B2 CoGa (under biaxial strain of +1.5% in the (111) plane, other dimensions fixed) was studied in HSE06 hybrid DFT, where its calculated band gap equals 0.00 eV.